Computed values

With BLYP, we obtain for rhombohedral Co$_3$IrNbTa [R3m, #160] a net magnetic moment of 0.32 μB per atom. With DFT (PBEsol), we obtain for CsCl-type MnRh a net magnetic moment of 2.02 μB per atom. With hybrid DFT (HSE06), we obtain for trigonal C$_2$CrMo$_2$N$_2$Ti [P$\bar{3}$m1, #164] (2 + 2 superlattice) a net magnetic moment of 0.10 μB per atom. Calculations on a sheet of Mn2Ga2Se5 (two layers, turned 180°, Se over a deeper Se) with rVV10 yield a net magnetic moment of 1.05 μB per atom. With DFT (PBEsol), we obtain for AlB2-type chromium diboride [P6/mmm, #191] a net magnetic moment of 0.19 μB per atom. With PBEsol+SOC, we obtain for tetragonal Co$_2$Ir$_2$Rh [P4/m, #83] (1 + 1 superlattice) a net magnetic moment of 0.59 μB per atom. With BLYP+SOC, we obtain for cubic FeK$_2$O$_6$Ru [Fm$\bar{3}$m, #225] (1 + 1 superlattice) a net magnetic moment of 0.32 μB per atom. With DFT (PBEsol), we obtain for Co4CuAg [P4/mmm] (1 + 1 superlattice) a net magnetic moment of 1.04 μB per atom. Calculations on tetragonal ClPrS [P4/nmm, #129] with hybrid DFT (HSE06) yield a net magnetic moment of 0.67 μB per atom. With hybrid DFT (HSE06), we obtain for hexagonal cesium manganese bromide [P6$_3$/mmc, #194] (remark: not the ground state) a net magnetic moment of 1.00 μB per atom. With HISS, we obtain for an ultrathin sheet of chromium sulfide chloride (two layers, turned 180°, Cl over Cl) a net magnetic moment of 1.00 μB per atom. With DFT (r2SCAN), we obtain for orthorhombic Fe$_2$Ge$_3$Mn$_4$Pb$_3$ [Pmma, #51] (2 + 2 superlattice) a net magnetic moment of 1.18 μB per atom. Calculations on Mg2LaSmCu4 [P-6m2] (1 + 1 superlattice) with DFT (r2SCAN) yield a net magnetic moment of 0.80 μB per atom. Calculations on monoclinic Fe$_7$Zr$_2$ [C2/m, #12] with mBEEF yield a net magnetic moment of 1.66 μB per atom. With DFT (r2SCAN), we obtain for Zr2Ti2Mn3Rh [P4/mmm] (4 + 4 superlattice) (remark: doubtful) a net magnetic moment of 0.62 μB per atom. With DFT (PBEsol), we obtain for tetragonal CrCu$_6$Hf [P4/mmm, #123] (1 + 1 superlattice) (remark: doubtful) a net magnetic moment of 0.57 μB per atom.